{"compound": "reaction Mo(PhEt)* + O* → Mo(cyclo[C(CHCH3)CHCHCHCHCH])* + OH* on Mo(321)", "system": "PhEt: ethylbenzene", "method": "harmonic transition-state theory on optB88-vdW//rev-vdW-DF2", "remark": "the same calculation in rev-vdW-DF2 missed its lab check on barriers; an adsorbate's ring lies on the surface, and has nearly left its metal", "log10 of the forward rate constant in s⁻¹ (200 °C, per site at unit coverages)": -4.4, "log10 of the forward rate constant in s⁻¹ (300 °C, per site at unit coverages)": -1.3, "log10 of the forward rate constant in s⁻¹ (400 °C, per site at unit coverages)": 0.9}
{"compound": "dissociation of adsorbed SiH3N(CH3)2 into adsorbed N(CH3)2 and SiH3 on Ni/Si-terminated NiSi(010) (lattice parameters b < a < c)", "method": "harmonic transition-state theory on rev-vdW-DF2", "remark": "this method missed its lab check on barriers", "log10 of the forward rate constant in s⁻¹ (200 °C)": 9.5, "log10 of the forward rate constant in s⁻¹ (300 °C)": 10.3, "log10 of the forward rate constant in s⁻¹ (400 °C)": 10.9, "log10 of the reaction probability per collision from the gas (300 °C)": 0.0}
{"compound": "CoH(PF3)4* → CoH(PF3)3* + PF3* on H-precovered, Si-terminated CoSi2(111) (8.1 H/nm²)", "system": "in-plane cell area 1.49 nm²", "method": "harmonic transition-state theory on RPBE//rev-vdW-DF2", "remark": "the layer has a lower arrangement that the search missed; only an estimate, as no saddle converged; may be too fast, as any rise to the separated fragments isn't counted; the reactant is unbound in this method, so this means little", "log10 of the forward rate constant in s⁻¹ (200 °C)": -12.2, "log10 of the forward rate constant in s⁻¹ (300 °C)": -8.0, "log10 of the forward rate constant in s⁻¹ (400 °C)": -5.0}
{"compound": "reaction Ir(C2H4)(Cp)* → Ir(C2H4)* + (Cp)* on Ir(111)", "method": "harmonic transition-state theory on optB88-vdW//rev-vdW-DF2", "remark": "the same calculation in rev-vdW-DF2 missed its lab check on barriers; an adsorbate's ring lies on the surface, and has nearly left its metal", "log10 of the forward rate constant in s⁻¹ (200 °C)": 9.5, "log10 of the forward rate constant in s⁻¹ (300 °C)": 10.2, "log10 of the forward rate constant in s⁻¹ (400 °C)": 10.6}
{"compound": "the reaction AlH(CH3)2F* → AlH(CH3)2* + F* on Al/Ru-terminated RuAl(110)", "method": "harmonic transition-state theory on r2SCAN+rVV10//rev-vdW-DF2", "remark": "the same calculation in rev-vdW-DF2 missed its lab check on barriers; the barrier may be too low, as DFT didn't follow the whole path; the slab's lower magnetic state isn't used", "log10 of the forward rate constant in s⁻¹ (200 °C)": 4.8, "log10 of the forward rate constant in s⁻¹ (300 °C)": 6.3, "log10 of the forward rate constant in s⁻¹ (400 °C)": 7.3, "log10 of the backward rate constant in s⁻¹ (300 °C, per site at unit coverages)": 5.9}
{"compound": "reaction RhCp(CO)2* → Rh(CO)2* + (Cp)* on Rh(111) precovered with 7.6 CO per nm²", "system": "in-plane cell area 1.57 nm²", "method": "harmonic transition-state theory on optB88-vdW//rev-vdW-DF2", "remark": "the same calculation in rev-vdW-DF2 missed its lab check on clean surfaces' barriers; DFT didn't follow the whole path; may be too fast, as any rise to the separated fragments isn't counted", "log10 of the forward rate constant in s⁻¹ (200 °C)": -4.2, "log10 of the forward rate constant in s⁻¹ (300 °C)": -1.3, "log10 of the forward rate constant in s⁻¹ (400 °C)": 0.7, "log10 of the reaction probability per collision from the gas (300 °C, if the layer doesn't block it)": 0.0}
{"compound": "CF3C(O)CC(CF3)O* dissociating to CF2C(O)CC(CF3)O* + F* on Al/Cu-terminated θ-CuAl2(101)", "method": "harmonic transition-state theory on RPBE//rev-vdW-DF2", "log10 of the forward rate constant in s⁻¹ (200 °C)": 9.2, "log10 of the forward rate constant in s⁻¹ (300 °C)": 9.8, "log10 of the forward rate constant in s⁻¹ (400 °C)": 10.2, "log10 of the backward rate constant in s⁻¹ (300 °C, per site at unit coverages)": -7.5}
{"compound": "reaction Al(N(CH3)2)(MeCp)* → Al(MeCp)* + N(CH3)2* on Al-terminated D023-ZrAl3(110)", "method": "harmonic transition-state theory on r2SCAN+rVV10//rev-vdW-DF2", "remark": "the same calculation in rev-vdW-DF2 missed its lab check on barriers", "log10 of the forward rate constant in s⁻¹ (200 °C)": 4.4, "log10 of the forward rate constant in s⁻¹ (300 °C)": 6.0, "log10 of the forward rate constant in s⁻¹ (400 °C)": 7.1, "log10 of the backward rate constant in s⁻¹ (300 °C, per site at unit coverages)": 4.3}
{"compound": "SiH3Cl* → SiH2Cl* + H* on Ru/Si-terminated RuSi(110) (CsCl-type) with 13.4 O per nm² already adsorbed", "system": "in-plane cell area 0.97 nm²", "method": "harmonic transition-state theory on optB88-vdW//rev-vdW-DF2", "remark": "the same calculation in rev-vdW-DF2 missed its lab check on clean surfaces' barriers; the surface itself rearranges; the layer rearranges into a lower form than its reference; it may split as it lands; the layer has a lower arrangement that the search missed; counts from the reactant's rearranged layer; may include a further rebuilding of the surface; may be too fast, as any rise to the separated fragments isn't counted", "log10 of the forward rate constant in s⁻¹ (200 °C)": -6.4, "log10 of the forward rate constant in s⁻¹ (300 °C)": -3.4, "log10 of the forward rate constant in s⁻¹ (400 °C)": -1.2}
{"compound": "Al(CH3)2Cl* + CuI* -> Al(CH3)2ClI* + Cu* on Al/Cu-terminated η2 CuAl (001) (lattice parameters b < c < a)", "method": "harmonic transition-state theory on RPBE//rev-vdW-DF2", "remark": "no saddle was found on the path; further bonds break past the saddle", "log10 of the forward rate constant in s⁻¹ (200 °C, per site at unit coverages)": 3.0, "log10 of the forward rate constant in s⁻¹ (300 °C, per site at unit coverages)": 5.0, "log10 of the forward rate constant in s⁻¹ (400 °C, per site at unit coverages)": 6.5, "log10 of the backward rate constant in s⁻¹ (300 °C, per site at unit coverages)": 9.6}
{"compound": "the reaction Ti(CH3)Cl3* → Ti(CH3)Cl2* + Cl* on Al-terminated Al3Ti(110) precovered with 17.1 Al per nm²", "system": "1.4 nm² cell", "method": "harmonic transition-state theory on optB88-vdW//rev-vdW-DF2", "remark": "the same calculation in rev-vdW-DF2 missed its lab check on clean surfaces' barriers; DFT didn't follow the whole path; may be too fast, as any rise to the separated fragments isn't counted", "log10 of the forward rate constant in s⁻¹ (200 °C)": 10.5, "log10 of the forward rate constant in s⁻¹ (300 °C)": 10.7, "log10 of the forward rate constant in s⁻¹ (400 °C)": 10.9, "log10 of the reaction probability per collision from the gas (300 °C)": -0.5}
{"compound": "the reaction Ru(EtCp)(dmpd)* → Ru(dmpd)* + (EtCp)* on Ru(0001) precovered with 7.5 CO per nm²", "system": "1.59 nm² cell, dmpd: 2,4-dimethylpentadienyl", "method": "harmonic transition-state theory on optB88-vdW//rev-vdW-DF2", "remark": "the same calculation in rev-vdW-DF2 missed its lab check on clean surfaces' barriers; a lower path may have been missed; the saddle is mainly another motion than the bond's breaking; may be too fast, as any rise to the separated fragments isn't counted", "log10 of the forward rate constant in s⁻¹ (200 °C)": 3.9, "log10 of the forward rate constant in s⁻¹ (300 °C)": 5.5, "log10 of the forward rate constant in s⁻¹ (400 °C)": 6.6}
{"compound": "the reaction NiCpN* → NiN* + (Cp)* on Al-terminated NiAl(100)", "method": "harmonic transition-state theory on rev-vdW-DF2", "remark": "this method missed its lab check on barriers; no saddle, and the path may rise further", "log10 of the forward rate constant in s⁻¹ (200 °C)": 9.6, "log10 of the forward rate constant in s⁻¹ (300 °C)": 10.2, "log10 of the forward rate constant in s⁻¹ (400 °C)": 10.6, "log10 of the backward rate constant in s⁻¹ (300 °C, per site at unit coverages)": 7.6}
{"compound": "HCO* → CO* + H* on the Al-terminated Ni2Al3(10-11) surface", "method": "harmonic transition-state theory on RPBE//rev-vdW-DF2", "remark": "a much lower path may exist", "log10 of the forward rate constant in s⁻¹ (200 °C)": 1.7, "log10 of the forward rate constant in s⁻¹ (300 °C)": 4.0, "log10 of the forward rate constant in s⁻¹ (400 °C)": 5.6, "log10 of the backward rate constant in s⁻¹ (300 °C, per site at unit coverages)": 10.7}
{"compound": "the reaction Al(C2H5)3* → Al(C2H5)2* + C2H5* on Al/Co-terminated CoAl(110) precovered with 14.3 Al per nm²", "system": "0.91 nm² cell", "method": "harmonic transition-state theory on r2SCAN+rVV10//rev-vdW-DF2", "remark": "the same calculation in rev-vdW-DF2 missed its lab check on clean surfaces' barriers; an adsorbed state may be short-lived; it may split as it lands; the saddle has no imaginary mode on a rigid slab; the slab's lower magnetic state isn't used; may be too fast, as any rise to the separated fragments isn't counted", "log10 of the forward rate constant in s⁻¹ (200 °C)": 12.5, "log10 of the forward rate constant in s⁻¹ (300 °C)": 12.6, "log10 of the forward rate constant in s⁻¹ (400 °C)": 12.6}
{"compound": "elementary step *Ti(CH3)Cl3 → *Ti(CH3)Cl2 + *Cl on Si-terminated C54-TiSi2(111) in the presence of 3.7 preadsorbed N(CH3)2 per nm²", "system": "in-plane cell area 1.36 nm²", "method": "harmonic transition-state theory on r2SCAN+rVV10//rev-vdW-DF2", "remark": "the same calculation in rev-vdW-DF2 missed its lab check on clean surfaces' barriers; the barrier may be far too high, as the path may not begin at the reactant's lowest pose; the saddle has no imaginary mode on a rigid slab; the surface itself rearranges; the layer rearranges into a higher form than its reference, and a lower one may exist; may be too fast, as any rise to the separated fragments isn't counted", "log10 of the forward rate constant in s⁻¹ (200 °C)": -3.7, "log10 of the forward rate constant in s⁻¹ (300 °C)": -1.2, "log10 of the forward rate constant in s⁻¹ (400 °C)": 0.5, "log10 of the reaction probability per collision from the gas (300 °C, if the layer doesn't block it)": -12.4}
{"compound": "reaction SiH3N(CH3)2* → SiH2N(CH3)2* + H* on Si-terminated MnP-type RhSi(011) (axes b < a < c) precovered with 3.8 CH2CHCH2 per nm²", "system": "in-plane cell area 1.58 nm²", "method": "harmonic transition-state theory on rev-vdW-DF2", "remark": "this method missed its lab check on clean surfaces' barriers; the layer rearranges into a higher form than its reference, and a lower one may exist; an adsorbed state may be short-lived; it may split as it lands; the layer has a lower arrangement that the search missed; may be too fast, as any rise to the separated fragments isn't counted", "log10 of the forward rate constant in s⁻¹ (200 °C)": 13.0, "log10 of the forward rate constant in s⁻¹ (300 °C)": 13.1, "log10 of the forward rate constant in s⁻¹ (400 °C)": 13.1}
{"compound": "reaction Hf(NH3)Cp2* → Hf(NH3)(Cp)* + (Cp)* on Hf/N-terminated HfN(100)", "method": "harmonic transition-state theory on optB88-vdW//rev-vdW-DF2", "remark": "the same calculation in rev-vdW-DF2 missed its lab check on barriers; the barrier may be far too high, as the path may not begin at the reactant's lowest pose", "log10 of the forward rate constant in s⁻¹ (200 °C)": 8.7, "log10 of the forward rate constant in s⁻¹ (300 °C)": 9.7, "log10 of the forward rate constant in s⁻¹ (400 °C)": 10.5, "log10 of the backward rate constant in s⁻¹ (300 °C, per site at unit coverages)": 8.0}
{"compound": "dissociation of adsorbed Al(acac)(CH3)2 into adsorbed Al(acac)(CH3) and CH3 on Ni(111)", "system": "acac: acetylacetonate", "method": "harmonic transition-state theory on rev-vdW-DF2", "remark": "this method missed its lab check on barriers; a pose with a barely broken bond is lower; DFT didn't follow the whole path", "log10 of the forward rate constant in s⁻¹ (200 °C)": 10.6, "log10 of the forward rate constant in s⁻¹ (300 °C)": 10.8, "log10 of the forward rate constant in s⁻¹ (400 °C)": 11.0}
{"compound": "dissociation of adsorbed SiH2I2 into adsorbed SiHI2 and adsorbed H on the Si-terminated (011) surface of PtSi (b < a < c setting) precovered with 5.1 F per nm²", "system": "in-plane cell area 1.58 nm²", "method": "harmonic transition-state theory on rev-vdW-DF2", "remark": "this method missed its lab check on clean surfaces' barriers; it may split as it lands", "log10 of the forward rate constant in s⁻¹ (200 °C)": 8.0, "log10 of the forward rate constant in s⁻¹ (300 °C)": 8.8, "log10 of the forward rate constant in s⁻¹ (400 °C)": 9.3}
{"compound": "SiH3CH3* → SiH2CH3* + H* on Cl-precovered, Si-terminated tetragonal MoSi2(112) (8.1 Cl/nm²)", "system": "in-plane cell area 1.24 nm²", "method": "harmonic transition-state theory on rev-vdW-DF2", "remark": "this method missed its lab check on clean surfaces' barriers; the surface itself rearranges; the layer has a lower arrangement that the search missed; the layer rearranges into a higher form than its reference, and a lower one may exist; may include a further rebuilding of the surface", "log10 of the forward rate constant in s⁻¹ (200 °C)": -5.3, "log10 of the forward rate constant in s⁻¹ (300 °C)": -2.3, "log10 of the forward rate constant in s⁻¹ (400 °C)": -0.1}
{"compound": "Al(C2H5)3* → Al(C2H5)2* + C2H5* on acac-precovered (2.5 nm⁻²) Al/Sc-terminated Al3Sc(111)", "system": "2.03 nm² cell, acac: acetylacetonate", "method": "harmonic transition-state theory on r2SCAN+rVV10//rev-vdW-DF2", "remark": "the same calculation in rev-vdW-DF2 missed its lab check on clean surfaces' barriers; the layer rearranges into a higher form than its reference, and a lower one may exist; may be too fast, as any rise to the separated fragments isn't counted", "log10 of the forward rate constant in s⁻¹ (200 °C)": 5.4, "log10 of the forward rate constant in s⁻¹ (300 °C)": 6.7, "log10 of the forward rate constant in s⁻¹ (400 °C)": 7.5}
{"compound": "SiH3Cl* → SiH3* + Cl* on Si-terminated HfSi(210) (b < c < a)", "method": "harmonic transition-state theory on r2SCAN+rVV10//rev-vdW-DF2", "remark": "the same calculation in rev-vdW-DF2 missed its lab check on barriers; it probably has a faster way to split", "log10 of the forward rate constant in s⁻¹ (200 °C)": 12.4, "log10 of the forward rate constant in s⁻¹ (300 °C)": 12.5, "log10 of the forward rate constant in s⁻¹ (400 °C)": 12.5, "log10 of the backward rate constant in s⁻¹ (300 °C, per site at unit coverages)": 7.9, "log10 of the reaction probability per collision from the gas (300 °C)": 0.0}
{"compound": "AlH(CH3)2* → AlH(CH3)* + CH3* on Ta-precovered, Al-terminated Al3Ta(110) (17.9 Ta/nm²)", "system": "in-plane cell area 1.4 nm²", "method": "harmonic transition-state theory on r2SCAN+rVV10//rev-vdW-DF2", "remark": "the same calculation in rev-vdW-DF2 missed its lab check on clean surfaces' barriers; it may split as it lands; the barrier may be too high, as the path starts above the reactants' lowest state; further bonds break past the saddle", "log10 of the forward rate constant in s⁻¹ (200 °C)": 9.7, "log10 of the forward rate constant in s⁻¹ (300 °C)": 10.3, "log10 of the forward rate constant in s⁻¹ (400 °C)": 10.8}